Calculated properties

rhombohedral CsBiSTe (R3m)
functional: SevenNet-l3i5 (machine-learned potential)
shear modulus (VRH average): 10.50 GPa
E_Hill: 27.71 GPa
C11: 39.88 GPa
C12: 20.74 GPa
C13: 16.56 GPa
C33: 43.55 GPa

Ti3VC3N (R3m)
functional: PET-OMat-S (machine-learned potential)
shear modulus (VRH average): 174.1 GPa
E_Hill: 426.6 GPa
C11: 482.1 GPa
C12: 139.9 GPa
C13: 154.7 GPa
C33: 468.8 GPa

tetragonal Al₂CO (aluminium monoxycarbide) (I4̄2d)
functional: MACE-MPA-0 (machine-learned potential)
shear modulus (VRH average): 84.27 GPa
E_Hill: 214.0 GPa
C11: 211.8 GPa
C12: 125.5 GPa
C13: 111.9 GPa
C33: 280.1 GPa

TiW2CN2 (Amm2)
functional: PET-OMAD-S (machine-learned potential)
shear modulus (VRH average): 183.2 GPa
E_Hill: 461.6 GPa
ν_VRH: 0.259
aggregate compressional wave velocity VP: 6.695 km/s
speed of sound (shear waves, polycrystal): 3.816 km/s
θD^el: 585.7 K

tetragonal AgCuPS₄ (I4̄)
functional: PET-OMAD-S (machine-learned potential)
shear modulus (VRH average): 9.46 GPa
E_Hill: 26.48 GPa
C11: 53.84 GPa
C12: 34.67 GPa
C13: 42.13 GPa
C33: 48.91 GPa

tetragonal Zn₂SeTe (I4̄2d)
functional: Stillinger-Weber (force field)
shear modulus (VRH average): 31.98 GPa
E_Hill: 83.96 GPa
relative total energy (P3m1 phase taken as zero): -14.51 meV atom⁻¹
ν_VRH: 0.313
aggregate compressional wave velocity VP: 4.632 km/s
speed of sound (shear waves, polycrystal): 2.418 km/s

monoclinic VBiO₅ (C2/c)
functional: PET-OMAD-S (machine-learned potential)
shear modulus (VRH average): 21.98 GPa
E_Hill: 55.40 GPa
ν_VRH: 0.260
aggregate compressional wave velocity VP: 3.640 km/s
speed of sound (shear waves, polycrystal): 2.073 km/s
θD^el: 273.6 K

In2SnS5 (P1)
functional: PET-MAD-S 1.6 (machine-learned potential)
shear modulus (VRH average): 10.59 GPa
E_Hill: 26.53 GPa
ν_VRH: 0.253
aggregate compressional wave velocity VP: 2.998 km/s
speed of sound (shear waves, polycrystal): 1.725 km/s
θD^el: 184.2 K